Calculated properties

Crystal; Symmetry; measured; Theory; Result
Sc18CO6N11; Pmm2; -; r2SCAN; reflectance difference between polarizations at 555 nm 1 points
B2 HgLi; -; formation enthalpy = -20.8 kcal/mol; r2SCAN+rVV10; formation energy per atom -0.38 eV/atom
Al32O47; C2; -; r2SCAN; B_0 250 GPa
cubic GeIn₃O₆; No. 206; -; r2SCAN+rVV10; "minimum plasma energy over polarizations 3.16 eV; middle principal plasma frequency normalised by the highest 1; planar-surface α_s 61 %; luminous transmittance in daylight (10 nm film) 95 %; plasmonic quality factor −ε_1/ε_2 at 633 nm 0.00; reflectivity at 633 nm 2 %"
orthorhombic B₄NiV₄; No. 71; -; PBEsol; B_0 276 GPa
orthorhombic H₃NiSc; No. 63; -; r2SCAN; "majority-minus-minority spin polarisation of the current 17 %; smallest unscreened plasma frequency for any polarisation direction 2.63 eV; highest Drude plasma frequency along any direction 5.39 eV; electron mean free path–resistivity product λρ_0 14.1 10⁻¹⁶ Ω m²; ρλ figure of merit along the optimum axis 8.4 10⁻¹⁶ Ω m²; resistivity times electron mean free path along the axis where the product is largest 29.7 10⁻¹⁶ Ω m²"
rhombohedral BaIn₂Te₂; No. 166; -; rev-vdW-DF2; mean atomic volume 36.7 Å^3/atom
orthorhombic B₁₀BePa₂; No. 55; -; r2SCAN; "crystal density 7.87 g/cm3; E_hull (compound itself excluded from the hull) -3 meV atom⁻¹; cohesive energy (E_coh) 6.52 eV/atom; electronic density of states at the Fermi level N(E_F) 0.43 per eV per atom"
cubic CuK₃O; No. 221; -; r2SCAN; static k value 12.2
TaNb2O3; P4/mmm; -; phonons alone in r2SCAN, at 300 K; r2SCAN electron mean free path at 300 K 7.1 nm
rhombohedral ordered K₀.₅Na₀.₅SnCl₃; No. 146; -; r2SCAN+rVV10; formation energy per atom -1.59 eV/atom
rhombohedral Al₄As₂Cu; No. 166; -; r2SCAN; magnetic moment per atom 0.00 μB/atom
(010)-oriented α-molybdenum trioxide surface; No. 62; MoO3 (Pnma): ionisation energy = 9.5 eV; r2SCAN; ionization potential (IP) 8.89 eV
(110)-oriented tetragonal Ba₂Gd₂O₅ surface; No. 99; -; r2SCAN; E_surf 0.67 J/m2
cubic H₁₂LaNi₄Sr₃; No. 229; -; r2SCAN; magnetic moment per atom 0.00 μB/atom
CaAl3NOF12; R3m; -; r2SCAN+rVV10; magnetic moment per atom 0.00 μB/atom